Simulation summary

* Cs3MoO3 in R-3, no. 148, element: Mo: r2SCAN meta-GGA average screening contribution to the Mo 3d5/2 shift 1.08 eV
* Rb2KAlF6 in I4/m, no. 87: DFT (PBE) net magnetic moment μ 0.00 Bohr magnetons per atom
* CaAgBr3 in P-3m1, no. 164: optB86b-vdW net magnetic moment μ 0.00 Bohr magnetons per atom
* RbTl2ScF6 in Fm-3m, no. 225: r²SCAN+rVV10 atomic volume 19.2 Å³/atom
* ScFeCo2B2 in Cmmm: DFT (PBE) E_f -0.50 eV atom⁻¹
* NbIr3B2 in P6/mmm, no. 191: DFT (PBE) mass density 14.95 g/cm³, atomization energy per atom 7.18 eV atom⁻¹, density of states at the Fermi level 0.62 per eV per atom
* Cu2CrF9 in C2/c: r²SCAN+U maximum local magnetic moment 2.18 μ_B, magnetization 0.00 T, lowest energy among non-FM spin configurations, referenced to FM -144 meV per magnetic atom
* Ca3Y2Hf3O12 in P1, no. 1: r2SCAN meta-GGA net magnetic moment μ 0.00 Bohr magnetons per atom